Simulation summary

BaAlGeH in P-3m1 was studied in r2SCAN+rVV10, where its density equals 4.60 g/cm³ and its cohesive energy equals 3.73 eV/atom.
Ba2FeNbO6 in P4/mmm was studied in r2SCAN meta-GGA, where its volume equals 13.4 Å³ per atom.
Within r2SCAN meta-GGA, MgAuScS3 in P3m1 is found to have an energy of formation of -1.47 eV per atom.
Within G0W0 from r2SCAN, c-Na3PSe4 is found to have a least direct gap by G0W0 from r2SCAN of 2.83 eV and an excess of the least direct gap over the band gap by G0W0 from r2SCAN of 0.00 eV.
Within r2SCAN+rVV10, ZnNiTe in F-43m is found to have an energy of formation of -0.20 eV per atom.
Rb2Ge2Se5 in Cmcm was studied in r2SCAN+rVV10, where its volume equals 34.4 Å³ per atom.
HfSb in P6_3/mmc (element: Sb) was studied in PBEsol, harmonic, where its lowest optical phonon at Γ (negative if imaginary) by PBEsol equals 125 cm⁻¹, its highest phonon at Γ without the LO shift by PBEsol equals 175 cm⁻¹, its lowest phonon among the waves that double the cell (negative if imaginary) by PBEsol equals -11 cm⁻¹, its most imaginary phonon (negative, or 0 if there is none) by PBEsol equals -11 cm⁻¹ and its top of the phonon spectrum by PBEsol equals 184 cm⁻¹.
Within PBEsol, harmonic, KCuCdS2 in I-4m2 (element: Cu) is found to have a lowest optical phonon at Γ (negative if imaginary) by PBEsol of -25 cm⁻¹, a highest phonon at Γ without the LO shift by PBEsol of 271 cm⁻¹, a lowest phonon among the waves that double the cell (negative if imaginary) by PBEsol of -35 cm⁻¹, a most imaginary phonon (negative, or 0 if there is none) by PBEsol of -35 cm⁻¹ and a top of the phonon spectrum by PBEsol of 298 cm⁻¹.